Simulation summary

Formula	Space group	Theory	Result
NaCuSn4Te5	I-4	DFT (r2SCAN)	hole density-of-states effective mass 0.586 m_0; VB1–VB2 splitting at the VBM 0.70 eV; Nv*K* (electrons) 10.4
ZrICl	C2/m	r2SCAN+rVV10	hole density-of-states effective mass 1.79 m_0; VB1–VB2 splitting at the VBM 0.47 eV; closest approach in energy of the top valence band to the next lower band around the VBM 0.23 eV; electron–hole directional contrast 22.4; averaged effective mass of the heavier carrier type (electron or hole) 1.19 m_0
LuCuS2	P3m1	DFT (r2SCAN)	hole density-of-states effective mass 1.236 m_0; VB1–VB2 splitting at the VBM 0.00 eV
AgNO3·H2O	C2	r2SCAN+rVV10	hole density-of-states effective mass 11.76 m_0; VB1–VB2 splitting at the VBM 0.05 eV; closest approach in energy of the top valence band to the next lower band around the VBM 0.01 eV; average in-plane hole effective mass 3.12 m_0
K5Sb2I	I4/mcm	DFT (r2SCAN)	hole density-of-states effective mass 5.09 m_0; VB1–VB2 splitting at the VBM 0.25 eV; closest approach in energy of the top valence band to the next lower band around the VBM 0.09 eV; electron–hole directional contrast 38.3; averaged effective mass of the heavier carrier type (electron or hole) 3.18 m_0
PbO	R-3	DFT-PBE	hole density-of-states effective mass 1.564 m_0; VB1–VB2 splitting at the VBM 0.67 eV
AgMgScI6	R3	r2SCAN+rVV10	hole density-of-states effective mass 8.32 m_0; VB1–VB2 splitting at the VBM 0.27 eV; closest approach in energy of the top valence band to the next lower band around the VBM 0.00 eV
BaCu2S2	I4/mmm	DFT-PBE	hole density-of-states effective mass 5.134 m_0; VB1–VB2 splitting at the VBM 0.00 eV